DFT results

When Cd4SSe3 (Pmn21) is calculated with r2SCAN, the lowest optical phonon frequency at Γ (imaginary shown as negative) is 34.23 cm-1.
We ran PET-MAD-S 1.6 (machine-learned potential) on CaO4W (P2/c) (-0.8% (100) biaxial strain) and found that its ΔE vs. the undeformed cell is 1.026 meV atom⁻¹ and its mean biaxial stress (tension positive) is -1.584 GPa.
We ran HSE06 on Ca2Rh3Cd (R-3m) (on the lattice of Ca2Rh3Zn) (remark: without LO-TO splitting) and found that its top zone-centre optical mode is 309 cm-1.
We ran PBEsol on BaBr4Ca2I2 (C2) and found that its polycrystalline shear wave velocity is 1.205 km s⁻¹ and its elastic Debye temperature θD is 120.4 K.
We ran PET-MAD-S 1.6 (machine-learned potential) on AgK2O4P (I-42m) and found that its lowest optical phonon frequency at Γ (imaginary shown as negative) is 49.75 cm-1.
When Cd2Mg3S2Te3 (R3m) is calculated with r2SCAN+rVV10, the cell volume per atom is 29.6 Å³ per atom.
When BrCsF2Sn (Cm) is calculated with HSE06, the computed band gap is 3.80 eV.
We ran r2SCAN on CGe4Sn (I-4m2) (at p = 2 GPa) (remark: without LO-TO splitting) and found that its top zone-centre optical mode is 506 cm-1.
We ran PBEsol on AlRu2Sc2 (Immm) (+1.6% (001) biaxial strain) and found that its computed band gap is 0.00 eV.
We ran PBEsol on Zn2Ge3O8 (C2/m) and found that its G_VRH is 45.02 GPa, its Young's modulus (Voigt–Reuss–Hill average) is 123.5 GPa, its VRH Poisson's ratio is 0.372, its longitudinal wave velocity of the polycrystalline aggregate is 6.152 km s⁻¹, its polycrystalline shear wave velocity is 2.775 km s⁻¹ and its elastic Debye temperature θD is 426.6 K.
We ran PBEsol on Nb2NiSi2 (Immm) and found that its longitudinal wave velocity of the polycrystalline aggregate is 7.428 km s⁻¹, its polycrystalline shear wave velocity is 4.331 km s⁻¹ and its elastic Debye temperature θD is 593.9 K.
We ran r2SCAN on K3AlP2 (Ibam) and found that its lowest optical phonon frequency at Γ (imaginary shown as negative) is 67.28 cm-1.
We ran r2SCAN on CuO3Pt (R-3) and found that its cell volume per atom is 10.7 Å³ per atom.
We ran PBEsol on Mg2STe (P3m1) (at p = 2 GPa) and found that its computed Eg^dir is 1.512 eV.
When CaRuO4 (I41/a) is calculated with HSE06, the computed band gap is 2.04 eV.
In experiments on unstrained BeO (P63mc), the refractive index is 1.718 (powder, fired at 1700 C). In experiments on unstrained BeO (wurtzite, P63mc), the exciton binding energy is 175 meV. When wurtzite BeO (P63mc) (-2% (10-10) biaxial strain) is calculated with HSE06+BSE, the binding energy Eb of the lowest-energy direct exciton is 0.675 eV, the lowest dipole-allowed exciton energy is 9.197 eV and the index of refraction n at a wavelength of 589 nm accounting for electron-hole attraction is 1.787.